DFT results

RPBE gives an ordered substitutional alloy with Y occupying 1/4 of the Al sites in AlN [P63mc, No. 186] (wurtzite structure, neutral Al3YN4 cell of symmetry P3m1, Y fills whole (0001) planes, in tension along [0001], other stresses relaxed) (remark: not checked against measurements; earlier instabilities weren't tested) an ideal tensile strength (first peak of the true stress) of 26.1 GPa, an engineering tensile strain at the peak stress of 13.8 % and a change in the ideal tensile strength from the pure host's of -26.5 %.
RPBE gives an ordered substitutional alloy with Ge occupying 1/8 of the Si sites in Si [Fd-3m, No. 227] (neutral Si7Ge cell of symmetry P-43m, in tension along [111], other stresses relaxed) (remark: not checked against measurements; earlier instabilities weren't tested) an ideal tensile strength (first peak of the true stress) of 17.4 GPa, an engineering tensile strain at the peak stress of 17.5 % and a change in the ideal tensile strength from the pure host's of -5.5 %.
rev-vdW-DF2 predicts that hexagonal C [P63/mmc, No. 194] (graphitic structure, in tension along [0001], other stresses relaxed) (remark: the same calculation in r2SCAN+rVV10 missed its lab check) has an ideal tensile strength (first peak of the true stress) of 2.21 GPa.
PBEsol predicts that interstitial P at the Σ7 (321)[-111] symmetric tilt grain boundary in bcc W (one P atom per 0.38 nm² of boundary, pulled along its normal at 0 K with the lateral lattice held, 60-site bicrystal 5.5 Å across at its narrowest with boundaries 13 Å apart) (remark: not checked against measurements; usually a few % past an instability) has an ideal tensile strength (the highest normal stress) of 31.2 GPa.